[rev-vdW-DF2] OH/Rh(211) (methylcyclopentadienyl precoverage 1.7 nm⁻²), slab cell with a surface area of 1.78 nm² (remark: the layer has a lower arrangement that the search missed): total net Bader charge summed over the adsorbate atoms = -0.46 e, ΔWF on adsorption = 0.02 eV, harmonic ν_max of the adsorbate = 3581 cm-1
[r²SCAN+rVV10] SiMe3(NMe2) adsorbed on bare α-Al2O3(1-102), adsorbed as the whole molecule, 0.82 per square nanometre: q_ads (Bader, net) = -0.02 e, vacuum-level change caused by the adsorbate = -0.86 eV
[rev-vdW-DF2] MoH2Cp2 adsorbed on Si-terminated tetragonal MoSi2(112) precovered with 4.8 I per nm², 1.65 nm² cell (remark: the surface itself rearranges; the layer rearranges into a higher form than its reference, and a lower one may exist): total net Bader charge summed over the adsorbate atoms = 0.51 e, ΔWF on adsorption = -1.41 eV, harmonic ν_max of the adsorbate = 3153 cm-1
[r²SCAN+rVV10] CO adsorbed on bare GaSb(110), coverage 0.63 per nm², intact: q_ads (Bader, net) = -0.11 e, vacuum-level change caused by the adsorbate = -0.09 eV
[rev-vdW-DF2] RuO(cymene) adsorbed on Ru(10-11), cymene: p-cymene (remark: an adsorbate's ring lies on the surface, and has nearly left its metal): total net Bader charge summed over the adsorbate atoms = -0.97 e, adsorbate-induced work function change, one adsorbate per 1.59 nm² = -0.98 eV, harmonic ν_max of the adsorbate = 3036 cm-1
[r²SCAN+rVV10] CH3 adsorbed on bare monoclinic HfO2(-111), coverage 0.76 per nm², intact: q_ads (Bader, net) = 0.03 e, vacuum-level change caused by the adsorbate = -0.24 eV, size of the Hirshfeld-partitioned spin moment on the adsorbed species = 0.81 μ_B
[rev-vdW-DF2] Hf(CH3NCH2)(N(CH3)2)2Cp adsorbed on Si-terminated HfSi(210) (axes b < c < a): total net Bader charge summed over the adsorbate atoms = -0.60 e, adsorbate-induced work function change, one adsorbate per 2.14 nm² = -0.76 eV, harmonic ν_max of the adsorbate = 3185 cm-1
[rev-vdW-DF2] SiClF3 adsorbed on Si-terminated tetragonal WSi2(112) precovered with 9.6 F per nm², 1.24 nm² cell (remark: the surface itself rearranges; may include a further rebuilding of the surface): total net Bader charge summed over the adsorbate atoms = 0.00 e, ΔWF on adsorption = -0.13 eV, harmonic ν_max of the adsorbate = 971 cm-1
[rev-vdW-DF2] CH3CHCH on the Al-terminated (110) surface of D0₂₃ ZrAl3: total net Bader charge summed over the adsorbate atoms = -0.99 e, adsorbate-induced work function change, one adsorbate per 1.47 nm² = -0.34 eV, harmonic ν_max of the adsorbate = 3021 cm-1
[rev-vdW-DF2] SiH2I adsorbed on Si-terminated IrSi(011) (axes b < a < c) precovered with 4.4 PF3 per nm², slab cell with a surface area of 1.57 nm² (remark: an adsorbed state may be short-lived): total net Bader charge summed over the adsorbate atoms = -0.11 e, ΔWF on adsorption = 0.07 eV, harmonic ν_max of the adsorbate = 2168 cm-1
[rev-vdW-DF2] NiCp(NO) adsorbed on Si-terminated NiSi2(111) precovered with 15.6 Si per nm², slab cell with a surface area of 1.15 nm² (remark: the surface itself rearranges): total net Bader charge summed over the adsorbate atoms = -1.83 e, ΔWF on adsorption = -0.38 eV, harmonic ν_max of the adsorbate = 3159 cm-1
[rev-vdW-DF2] SiH3SiHSiH2/CoSi2(110) with mixed Co/Si termination (remark: some starts fell apart, so it may be short-lived): total net Bader charge summed over the adsorbate atoms = 0.02 e, adsorbate-induced work function change, one adsorbate per 1.21 nm² = -0.18 eV, harmonic ν_max of the adsorbate = 2158 cm-1
[rev-vdW-DF2] C5H5 adsorbed on the (100) surface of iridium: total net Bader charge summed over the adsorbate atoms = -0.12 e, adsorbate-induced work function change, one adsorbate per 1.19 nm² = -0.89 eV, harmonic ν_max of the adsorbate = 3111 cm-1
[r²SCAN+rVV10] GaEt3 adsorbed on Ge(100)-(2×1), with one OH and one H on each dimer, and every OH on the same side of the row, coverage 0.78 per nm², intact (remark: at best metastable, as a reacted form is lower in r2SCAN+rVV10): q_ads (Bader, net) = -0.06 e, vacuum-level change caused by the adsorbate = 0.32 eV
[r²SCAN+rVV10] W(NtBu)2(NMe2)2 adsorbed on bare rutile TiO2(110), adsorbed as the whole molecule, 0.65 per square nanometre (remark: partly dissociated, with a bond stretched by over 18%; at best metastable, as a reacted form is lower in r2SCAN+rVV10): q_ads (Bader, net) = 0.29 e, vacuum-level change caused by the adsorbate = -0.92 eV
[rev-vdW-DF2] SiHCl2* on Mo3Si(110) (Si-terminated) with 17.7 Mo per nm² pre-adsorbed, slab cell with a surface area of 1.35 nm² (remark: an adsorbed state may be short-lived): total net Bader charge summed over the adsorbate atoms = -0.57 e, ΔWF on adsorption = 0.04 eV, harmonic ν_max of the adsorbate = 2088 cm-1
[r²SCAN+rVV10] GaMe3 adsorbed on bare Au(111), coverage 0.86 per nm², intact (remark: the real surface's reconstruction is left out; at best metastable, as a reacted form is lower in r2SCAN+rVV10): q_ads (Bader, net) = 0.01 e, adsorbate-induced work-function shift, Δφ = -0.23 eV
[r²SCAN+rVV10] atomic N adsorbed on amorphous Ta2O5 with 4.7 OH per nm², coverage 0.79 per nm² (remark: one small patch, and a learned potential made the glass; the surface is metastable, as it has a lower form; a bond of the surface opens): q_ads (Bader, net) = -0.52 e, vacuum-level change caused by the adsorbate = 0.05 eV, size of the Hirshfeld-partitioned spin moment on the adsorbed species = 0.49 μ_B
[rev-vdW-DF2] atomic O adsorbed on Mo(321) precovered with 7.8 O per nm², 1.67 nm² cell (remark: the layer rearranges into a higher form than its reference, and a lower one may exist): total net Bader charge summed over the adsorbate atoms = -1.07 e, ΔWF on adsorption = 0.04 eV, harmonic ν_max of the adsorbate = 548 cm-1
[rev-vdW-DF2] cyclo[CH(O)CHCHCHCHCH] adsorbed on W(110): total net Bader charge summed over the adsorbate atoms = -1.74 e, adsorbate-induced work function change, one adsorbate per 1.14 nm² = -0.78 eV, harmonic ν_max of the adsorbate = 3065 cm-1
[rev-vdW-DF2] Al(N(CH3)2)3 adsorbed on Al/Ni-terminated NiAl(110) precovered with 1.2 iPr-amd per nm², 1.64 nm² cell, iPr-amd: N,N'-diisopropylacetamidinate: total net Bader charge summed over the adsorbate atoms = -0.38 e, ΔWF on adsorption = -0.12 eV, harmonic ν_max of the adsorbate = 3056 cm-1
[rev-vdW-DF2] Ni(dmap) adsorbed on Ni/Si-terminated NiSi(111) precovered with 13.0 Si per nm², 1.54 nm² cell, dmap: 1-dimethylamino-2-propoxide (remark: the surface itself rearranges; the search may have missed a lower arrangement of the layer): total net Bader charge summed over the adsorbate atoms = -1.05 e, ΔWF on adsorption = -0.77 eV, harmonic ν_max of the adsorbate = 3043 cm-1
[rev-vdW-DF2] atomic H adsorbed on Al/Sc-terminated Al3Sc(111) precovered with 5.2 I per nm², 1.16 nm² cell: total net Bader charge summed over the adsorbate atoms = -0.83 e, ΔWF on adsorption = 0.03 eV, harmonic ν_max of the adsorbate = 1097 cm-1
[rev-vdW-DF2] H adatom on Si-terminated TaSi2(10-12) at an Si precoverage of 5.9 nm⁻², slab cell with a surface area of 1.53 nm² (remark: the search may have missed a lower arrangement of the layer): total net Bader charge summed over the adsorbate atoms = -0.61 e, ΔWF on adsorption = -0.05 eV, harmonic ν_max of the adsorbate = 2050 cm-1
[r²SCAN+rVV10] HNMe2 adsorbed on hydroxylated monoclinic ZrO2(001), with 7.5 bridging OH per nm², coverage 0.93 per nm², intact: q_ads (Bader, net) = 0.07 e, vacuum-level change caused by the adsorbate = -0.65 eV
[r²SCAN+rVV10] acetic acid adsorbed on bare zinc-blende ZnS(110), adsorbed as the whole molecule, 0.82 per square nanometre: q_ads (Bader, net) = 0.00 e, vacuum-level change caused by the adsorbate = -0.64 eV
[rev-vdW-DF2] AlI3 adsorbed on Al/Rh-terminated RhAl(110) precovered with 15.8 Al per nm², 1.01 nm² cell (remark: the surface itself rearranges): total net Bader charge summed over the adsorbate atoms = -1.18 e, ΔWF on adsorption = 0.28 eV, harmonic ν_max of the adsorbate = 285 cm-1
[rev-vdW-DF2] SiH2CH3 on Cl-precovered (7.2 Cl/nm²) Ru/Si-terminated CsCl-type RuSi(110), slab cell with a surface area of 0.97 nm² (remark: the surface itself rearranges): total net Bader charge summed over the adsorbate atoms = 0.38 e, ΔWF on adsorption = -0.40 eV, harmonic ν_max of the adsorbate = 3052 cm-1
[rev-vdW-DF2] ring adsorbate cyclo[CH(SiCl)CHCHCHCH] on ScSi(010) (Sc/Si-terminated, c < a < b) (remark: some starts fell apart, so it may be short-lived): total net Bader charge summed over the adsorbate atoms = -1.06 e, adsorbate-induced work function change, one adsorbate per 1.16 nm² = 0.51 eV
[r²SCAN+rVV10] SiHCl3 on the unhydroxylated clean wz-ZnO(10-10) surface, adsorbed as the whole molecule, 0.75 per square nanometre (remark: at best metastable, as a reacted form is lower in r2SCAN+rVV10): q_ads (Bader, net) = 0.26 e, vacuum-level change caused by the adsorbate = 0.35 eV
[rev-vdW-DF2] N(ads) on Ti5Si3(0001), Si/Ti-terminated (remark: the program warned about an electronic state; an adsorbed atom has sunk below the surface): total net Bader charge summed over the adsorbate atoms = -1.76 e, adsorbate-induced work function change, one adsorbate per 1.44 nm² = 0.03 eV
[r²SCAN+rVV10] CH4 adsorbed on hydroxylated MgO(111), with 13.1 bridging OH per nm², coverage 1.09 per nm², intact: q_ads (Bader, net) = 0.00 e, vacuum-level change caused by the adsorbate = -0.01 eV